reactant complex (RC) of the oxidative addition Ni(CO)<sub>3</sub>(g) + SiH<sub>2</sub>Cl<sub>2</sub>(g) → Ni(SiH<sub>2</sub>Cl)Cl(CO)<sub>3</sub>(g), spin singlet by PBE0-D3(BJ)//ωB97X-D3(BJ) (remark: not checked against measurements) → ΔH(298 K) relative to separated reactants -28.2 kJ mol⁻¹
reactant complex (RC) of the protolysis AlF<sub>3</sub>(g) + H<sub>2</sub>O<sub>2</sub>(g) → Al(OOH)F<sub>2</sub>(g) + HF(g), spin singlet by PBE0-D3(BJ)//ωB97X-D3(BJ) (remark: not checked against measurements) → ΔH(298 K) relative to separated reactants -115.3 kJ mol⁻¹
an intermediate of the gas-phase ligand exchange TiBr4 + Al(C2H5)3 → Ti(C2H5)Br3 + Al(C2H5)2Br, singlet, with both the old and the new bonds by PW6B95-D3(BJ)//ωB97X-D3(BJ) (remark: not checked against measurements) → ΔH(298 K) relative to separated reactants -65.4 kJ mol⁻¹
reactant complex (RC) of the protolysis WO<sub>2</sub>Cl<sub>2</sub>(g) + N<sub>2</sub>H<sub>4</sub>(g) → WO<sub>2</sub>(NH<sub>2</sub>NH)Cl(g) + HCl(g), spin singlet by PW6B95-D3(BJ)//ωB97X-D3(BJ) (remark: not checked against measurements) → ΔH(298 K) relative to separated reactants -92.8 kJ mol⁻¹
the reactant complex of the gas-phase reaction Al(CH3CH(CH3)O)(CH3)2 + Si(OH)(NH2)3 → Al(CH3CH(CH3)O)(OSi(NH2)3)(CH3) + CH4, singlet; second reactant: a molecular model of a silanol on nitride; surface modeled: silicon nitride by r²SCAN-D4//ωB97X-D3(BJ) (remark: not checked against measurements) → ΔH(298 K) relative to separated reactants -135.7 kJ mol⁻¹
gas-phase pre-insertion complex of WBr5 and SiH2 leading to W(SiH2Br)Br4, S = 1/2 by ωB97M-V//ωB97X-D3(BJ) (remark: not checked against measurements; strong spin-orbit coupling is left out) → ΔH(298 K) relative to separated reactants -127.3 kJ mol⁻¹
reaction intermediate of Ni(CH<sub>2</sub>CHCH<sub>2</sub>)<sub>2</sub> + Al(CH<sub>3</sub>)<sub>3</sub> → Ni(CH<sub>2</sub>CHCH<sub>2</sub>)(CH<sub>3</sub>) + Al(CH<sub>2</sub>CHCH<sub>2</sub>)(CH<sub>3</sub>)<sub>2</sub> (ligand exchange, gas phase), singlet, both breaking and forming bonds present by r²SCAN-D4//ωB97X-D3(BJ) (remark: not checked against measurements) → ΔH(298 K) relative to separated reactants -35.4 kJ mol⁻¹
reactant complex of the gas-phase oxidative addition RhCp + CH3OH → RhH(CH3O)Cp, multiplicity = 3 by r²SCAN-D4//ωB97X-D3(BJ) (remark: not checked against measurements) → ΔH(298 K) relative to separated reactants -79.4 kJ mol⁻¹
product complex of the gas-phase ligand exchange Pt(CH3)2(cod) + AlH3 → PtH(CH3)(cod) + AlH2(CH3), singlet; cod: 1,5-cyclooctadiene by r²SCAN-D4//ωB97X-D3(BJ) (remark: not checked against measurements) → ΔH(298 K) relative to separated reactants -150.7 kJ mol⁻¹
the reactant complex of the gas-phase protolysis TiBr4 + CH3CH(CH3)OH → Ti(CH3CH(CH3)O)Br3 + HBr, singlet by PW6B95-D3(BJ)//ωB97X-D3(BJ) (remark: not checked against measurements) → ΔH(298 K) relative to separated reactants -52.7 kJ mol⁻¹
SiF<sub>3</sub>CH<sub>2</sub>CH<sub>3</sub>···Zn(C<sub>2</sub>H<sub>5</sub>)F product complex formed by gas-phase ligand exchange between SiF<sub>4</sub> and Zn(C<sub>2</sub>H<sub>5</sub>)<sub>2</sub>, spin singlet by PW6B95-D3(BJ)//ωB97X-D3(BJ) (remark: not checked against measurements) → ΔH(298 K) relative to separated reactants -22.0 kJ mol⁻¹
reactant complex of the gas-phase oxygen transfer MoI4 + N2O → MoOI4 + N2, multiplicity = 3 by r²SCAN-D4//ωB97X-D3(BJ) (remark: not checked against measurements) → ΔH(298 K) relative to separated reactants -4.9 kJ mol⁻¹
the product complex of the gas-phase protolysis SiCl(CH3)3 + N2H4 → Si(CH3)3(NHNH2) + HCl, singlet by PBE0-D3(BJ)//ωB97X-D3(BJ) (remark: not checked against measurements) → ΔH(298 K) relative to separated reactants 10.6 kJ mol⁻¹
reactant complex (RC) of the oxidative addition RhCl(CO)(g) + N<sub>2</sub>H<sub>4</sub>(g) → Rh(NH<sub>2</sub>)<sub>2</sub>Cl(CO)(g), multiplicity = 3 by PBE0-D3(BJ)//ωB97X-D3(BJ) (remark: not checked against measurements) → ΔH(298 K) relative to separated reactants -98.6 kJ mol⁻¹
the reactant complex of the gas-phase reaction MoCl5 + Si(NH2)4 → Mo(NH2)Cl4 + SiCl(NH2)3, doublet; second reactant: a molecular model of an amino group; surface modeled: silicon nitride by PW6B95-D3(BJ)//ωB97X-D3(BJ) (remark: not checked against measurements) → ΔH(298 K) relative to separated reactants -114.6 kJ mol⁻¹
reactant complex (RC) of the oxidative addition CuI(g) + NH<sub>3</sub>(g) → CuH(NH<sub>2</sub>)I(g), spin singlet by ωB97M-V//ωB97X-D3(BJ) (remark: not checked against measurements) → ΔH(298 K) relative to separated reactants -148.1 kJ mol⁻¹